First-principles data

Q: What does r2SCAN meta-GGA give for Hf substituting for Ta (site 1 of 2) in Ti2TaNbC2 (P3m1) (25% Hf)?
A: The cell parameter a is 3.096 angstrom, the cell parameter along the c axis is 19.81 angstrom, the ⟨d⟩ from the doped site to its 3 NNs is 2.249 angstrom and the relative change in volume per atom is 1.027 %.

Task: estimate the r2SCAN meta-GGA result for a (11-20) slab of trigonal Ag2MgSrZn2 (P-3m1) (4.5 Å film).
Answer: computed E_g 0.0 eV

Q: What does HSEsol give for Au2CuZrTe4 (Fmm2) (remark: doubtful: it relaxed to a cell whose proportions differ from the given one's by over 8%)?
A: The computed E_g is 0.0 eV.

Task: estimate the r2SCAN meta-GGA result for a neutral Ti-on-Si antisite in orthorhombic PtSiTi (Pnma) (24-atom cell, from the pure elements).
Answer: ΔE_f 2.5 eV